| Crystal | System | Functional | Remark | Surface stress along the cell's 6.37 Å edge (positive if tensile) [N/m] | Surface stress perpendicular to the cell's 6.37 Å edge (positive if tensile) [N/m] | Magnitude of the shear surface stress along the cell's 6.37 Å edge [N/m] |
|---|---|---|---|---|---|---|
| a free-standing (0001) film of 6 cation layers cut from wurtzite (P63mc) GaN | 2×2 cell, with 3 × (Cl⁻ added on the positive face and H⁺ added on the negative face) per 35 Å² cell | r²SCAN+rVV10 | not checked against measurements | 0.21 | 0.51 | 0.26 |